Simulation summary

low-cristobalite SiO2(101) carrying 4.9 single silanol (≡Si–OH) sites per nm², etch step (*O)3Si(CH3) + H(g) → (*O)3Si(CH2•) + H2(g) (H• taking H), A_cell = 1.63 nm² by RPBE//r²SCAN+rVV10 (remark: r2SCAN+rVV10 missed its lab check on barriers; semilocal DFT tends to lower or remove radicals' barriers) → Ea (from the adsorbed state) 0.26 eV, TS energy relative to isolated reactants 0.32 eV, E(TS) − E(adsorbed products) 0.40 eV, overall activation barrier including desorption (largest uphill energy difference from any state to a later one) 0.32 eV
Si(100)-(2×1), OH + H on every dimer, non-alternating (all OH on the same side of the dimer row), reaction O-H* + O-HfCl3* → (O)2HfCl2* + HCl (later ligand exchange; following O-H* + HfCl4 → O-HfCl3* + HCl; the grafted Hf is bonded to one O and one OH of the surface), in-plane supercell area 1.18 nm² by ωB97M-V//r²SCAN+rVV10 (remark: r2SCAN+rVV10 missed its lab check on barriers) → Ea 0.79 eV, reverse activation barrier measured from the adsorbed final state 0.41 eV, overall barrier height, largest energy difference between any state and a later, higher one, counting desorption 0.84 eV
2×1-reconstructed Si0.5Ge0.5(100) surface, one Cl per dimer atom, etch step Cl2(g) → Cl (held as an anion, near the surface but with no covalent bond to it) + Cl (on the site's own Si and its neighbour Ge), with the surface's Si-Ge parted (the first reaction of Cl2 near the Si-Ge back bond of (*Ge)(*GeCl)(*Si)SiCl), 1.22 nm² slab cell by rev-vdW-DF2//r²SCAN+rVV10 (remark: r2SCAN+rVV10 missed its lab check on barriers; another bond may react more easily; one random arrangement of the alloy) → Ea from the adsorbed state 0.45 eV, transition state energy with respect to the separated reactants 0.25 eV, Ea,rev 0.52 eV, largest cumulative energy rise between any state and a later one on the reaction pathway 0.45 eV
β-Si3N4(0001) with 6.0 NH2 and 6.0 NH per nm², reaction N-SiH2(NEt2)* + H → N-SiH2* + HNEt2 (ligand's removal by a hydrogen atom; following N-H* + SiH2(NEt2)2 → N-SiH2(NEt2)* + HNEt2; the grafted Si is bonded to one NH of the surface), 1.50 nm² cell by HSE06-D3(BJ)//r²SCAN+rVV10 with a ωB97M-V cluster correction (remark: not checked against measurements; the saddle covers only part of the step) → Ea from the adsorbed state 0.52 eV, ETS relative to separated reactants 0.59 eV